Computed values

Q: What does rev-vdW-DF2 on r2SCAN+rVV10 geometries give for the reaction Si-CH3 + NH3 → Si-NH2 + CH4 of one molecule with one Si-CH3 bond in organosilicate glass (SiCOH) with one methyl group to each Si (modelled as Si22C22O33H66) (at one 1.84 Å bond picked as typical, with the attacked Si bonded to 3 O and 1 C, and the leaving C to 3 H and 1 Si at angles of 109°, 111° and 113° to the bond) (remark: the same calculation in r2SCAN+rVV10 missed its lab check on reaction energies; the glass is a bond-switching model)?
A: The reaction energy E_rxn (w.r.t. the isolated molecule and bare glass, by-product outgassed, negative if downhill) is -0.63 eV.